Simulation summary

TaNbCN [No. 174] ((112̄0) biaxial strain, ε = +0.75%) was studied in PBE, where its cell length a equals 5.300 Å, its lattice constant c equals 5.965 Å, its calculated density equals 10.37 g cm⁻³, its average nearest-neighbor distance ⟨dNN⟩ equals 2.111 Å, its distance from nitrogen to the closest atom in its first coordination shell equals 2.034 Å and its distance from nitrogen to the furthest atom in its first coordination sphere equals 2.250 Å.

Within PBE+D3(BJ), ordered MoS₀.₂₅Se₁.₇₅ [No. 8] (+1.6% [010] uniaxial strain) is found to have a cell length a of 25.88 Å, a b of 3.314 Å, a lattice constant c of 5.627 Å, a calculated density of 6.830 g cm⁻³, an average nearest-neighbor distance ⟨dNN⟩ of 2.493 Å and a distance from sulfur to the closest atom in its first coordination shell of 2.398 Å.

Within PBEsol, AgCu₃As₄S₄ [No. 6] ((001) biaxial strain, ε = -1%) is found to have a cell length a of 5.439 Å, a b of 3.756 Å, a lattice constant c of 11.54 Å, a calculated density of 5.116 g cm⁻³, an average nearest-neighbor distance ⟨dNN⟩ of 2.278 Å and a distance from copper to the closest atom in its first coordination shell of 2.246 Å.

Within PBE, ordered In₀.₂Ga₀.₆Al₀.₂Sb [No. 160] ((0001) biaxial strain, ε = +2%) is found to have a cell length a of 4.549 Å, a lattice constant c of 54.05 Å, a calculated density of 4.937 g cm⁻³, an average nearest-neighbor distance ⟨dNN⟩ of 2.717 Å, a distance from gallium to the closest atom in its first coordination shell of 2.693 Å and a distance from gallium to the furthest atom in its first coordination sphere of 2.755 Å.